## CuCl2(001), reaction Cu(CH3COO)2* → Cu vacancy + Cu(CH3COO)2(g) at a top Cu atom (originally bonded to 4 Cl), 1.67 nm² cell
rev-vdW-DF2//r²SCAN+rVV10 results
remark: not checked against measurements; a lower magnetic state may exist; its electronic state is in doubt
desorption energy of the etching product: 1.94 eV

## P-3m1 HfS2 doped with 6.2×10^20 cm^-3 As on S sites (2.08% substitution), bulk layered crystal, periodic array of neutral dopants, at the undoped r2SCAN+rVV10 lattice, no spin-orbit coupling
HSE06 on r²SCAN+rVV10 geometries results
remark: not checked against measurements; the valence band edge is ill-defined
calculated E − E_VBM of the second-lowest minority-spin impurity band in the gap, band average: 1.09 eV
calculated bottom of the second-lowest minority-spin impurity band in the gap above the valence band edge: 1.07 eV
calculated top edge of the second-lowest spin-minority impurity band in the band gap relative to the valence band maximum: 1.13 eV
fractional occupancy of the second-lowest impurity band in the band gap, minority spin: 0.0 %
As character of the second-lowest minority-spin in-gap impurity band: 34 %
weight of the second-lowest minority-spin in-gap impurity band on the atoms neighboring As: 24 %

## polar orthorhombic Hf0.5Zr0.5O2 (space group Pca2_1) with 3.12% of the cations replaced by Si and 3.12% by Ce, stress-free, one quasi-random Hf15Zr15SiCeO64 cell, uniform polarization reversal through the tetragonal structure
LDA results
remark: the same calculation in r2SCAN+rVV10 missed its lab check; the tetragonal structure is distorted; real films switch at far lower fields
E_c (intrinsic, max. path slope, forward): 11.7 MV/cm
intrinsic E_c from the steepest slope of the path (backward): 9.1 MV/cm

## (Mg, Hf)-codoped Al0.75Sc0.25N in the rocksalt structure (8.33% and 8.33% of cation sites, respectively), stress-free, one quasi-random Al28Sc12Hf4Mg4N48 cell
r²SCAN+rVV10 results
mean Bader charge on Al atoms: 2.52 e
mean Bader charge on Sc atoms: 1.89 e
mean Bader charge on Mg atoms: 1.71 e
mean Bader charge on Hf atoms: 2.39 e
mean Bader charge on N atoms: -2.29 e

## reaction HfHCp(NH)* → HfH(NH)* + (Cp)* on Hf/N-terminated HfN(100)
harmonic transition-state theory on rev-vdW-DF2 results
remark: this method missed its lab check on barriers; the saddle has no imaginary mode on a rigid slab; a much lower path may exist; DFT didn't follow the whole path
200 °C forward rate constant, log10(k/s⁻¹): -4.4
300 °C forward rate constant, log10(k/s⁻¹): -1.4
400 °C forward rate constant, log10(k/s⁻¹): 0.8
log10 of the reverse rate coefficient in s⁻¹ per surface site at 300 °C, for unit coverages of the reacting species: 6.3

## β-Si3N4(0001) with 6.0 OH per nm² and 6.0 NH per nm², after exchanging 0.7 OH per nm² for Br, reaction OH(surface) + HBr(g) → Br(surface) + H2O(g), 1.50 nm² cell
RPBE//r²SCAN+rVV10 results
remark: not checked against measurements; the starting surface has a lower form
integral reaction energy at this coverage, averaged from zero coverage: 0.39 eV

## gaseous WO2(GeH2Cl)Cl
ωB97X-D3(BJ) results
electric dipole moment: 1.76 D

## α-quartz SiO2, zirconium on the silicon site complexed with aluminum on the silicon site, charge 0, spin 1/2, about C1 symmetry, nucleus: Al with 4 O at 1.69 to 1.80 Å, part of the defect, 1.8 Å from the atom with the most spin
DD-PBE0 on HSE06 geometries results
remark: HSE06, which gave the structure, may spread the hole too far; the isotropic part lacks core polarization
²⁷Al isotropic hyperfine coupling constant: -28.2 MHz
²⁷Al anisotropic hyperfine constant b (A∥ = a + 2b): 1.05 MHz

## clean Pt(111), surface Pt atom (bonded to 9 Pt, and to C and W of the adsorbate; 0.1 Å above the adsorbate-free surface's top heavy atom) beside the adsorbed product of the step W(CO)6 → W(CO)5* + CO*, coverage 0.94 per nm²
PBEsol ΔSCF on r²SCAN+rVV10 geometries results
remark: its lab check passed, but had no case like this; the program warned about the relaxation's electronic state; the product may have lower forms
Pt 4f7/2 BE (vs. E_F, one-point calibration to experiment): 71.48 eV
XPS chemical shift of Pt 4f7/2 from the substrate component: 0.42 eV

## gas-phase reaction MoH2Cp2 + Si(NH2)(OSiH3)3 → MoH(NH2)Cp2 + SiH(OSiH3)3, second reactant: a molecular model of an amino group on oxide; surface modeled: silicon oxynitride
ωB97X-D3(BJ) results
r(Mo–H) of the reacting bond in the first reactant: 1.67 Å
Mayer bond index for the Mo-H bond that reacts in the first reactant: 0.84
Hirshfeld charge of Mo in the first reactant: 0.35 e
second reactant's reacting Si–N bond length: 1.70 Å
Si–N Mayer bond order in the second reactant (reacting bond): 1.31
q_Hirshfeld(Si) at the reaction site in reactant 2: 0.58 e

## the aqueous cleavage of the Si-N bond of Si(OH)2F-NHSiH3 (a cluster model of silicon nitride) by H3PO4 with H3O⁺, 3 further explicit waters, etchant at 1 mol/L, its parts already together, associative path
r²SCAN-D4/SMD//B3LYP-D4 results
remark: this method missed its lab check
relative Gibbs energy of the pre-reactive complex (25 °C, separated reactants as zero): 20.3 kJ mol⁻¹
G(TS1) − G(separated reactants) for Si–O formation at 25 °C: 29.0 kJ mol⁻¹
ΔG(INT) vs. separated reactants (adduct, 25 °C): 5.9 kJ mol⁻¹
Gibbs energy change from the separated reactants to transition state 2 (Si–N bond scission accompanied by 2 hydrogen transfers) at 25 °C: 18.9 kJ mol⁻¹
relative Gibbs energy of the post-reaction complex (25 °C, separated reactants as zero): -41.5 kJ mol⁻¹

## amorphous In-Ga-Zn oxide (In:Ga:Zn = 1:3:2), O atom (bonded to 2 Ga and 1 Zn; 2.88 Å from the defect) at interstitial H (charge -1; as a hydroxyl; nearest metals Ga at 2.3 Å, Zn at 2.5 Å, Zn at 3.0 Å, In at 3.2 Å and Zn at 3.4 Å)
LAK on r²SCAN geometries results
remark: such values missed their lab check; a learned potential made the glass; metals trap two of the electrons, and in HSE06 such forms are almost never as stable as charge +1
C_Q(¹⁷O): 4.60 MHz

## baddeleyite (ZrO2), nitrogen on the oxygen site complexed with nitrogen on the oxygen site, charge +1, spin 1/2, on the O site with 3 Zr at a mean 2.09 Å and the O site with 3 Zr at a mean 2.09 Å, about C1 symmetry, nucleus: Zr with 6 O at 2.06 to 2.29 Å and 1 N at 2.21 Å, 2.21 Å from the atom with the most spin
HSE06 results
remark: the isotropic part lacks core polarization
⁹¹Zr anisotropic hyperfine coupling constant b (A∥ = a + 2b): -0.97 MHz

## Ge-doped Σ9 (114)[1-10] symmetric tilt grain boundary of fcc Rh, substituting for Rh 0.7 Å from the boundary plane, one solute atom per 1.23 nm²
r2SCAN results
remark: this method missed its lab check
segregation energy relative to a substitutional site in bulk Rh (negative = favorable segregation): -0.36 eV

## H/1T-SnS2 monolayer (single adatom)
rev-vdW-DF2 results
remark: not checked against measurements
adsorption energy referenced to the isolated gas-phase atom (negative if bound): -1.780 eV

## rock-salt MgO, titanium on the magnesium site complexed with gallium on the magnesium site, in its lowest form at each charge
HSE06 results
remark: the supercell may bias an open shell's anisotropy; not checked against measurements
minimum dE_f/dε over defect orientations for biaxial tensile strain in the (001) plane, q = +1, E_F at the VBM: -55 meV/%
max. slope of formation energy vs. (001) biaxial tensile strain across orientational variants of the defect, q = +1, E_F = VBM: -41 meV/%
rate of change of the formation energy with uniaxial-stress tensile strain along [110], q = +1, Fermi energy at the valence band edge, lowest value over orientations: -40 meV/%
maximum strain derivative of the defect formation energy over orientations, uniaxial tension along [110], charge state +1, Fermi level at the VBM: -13 meV/%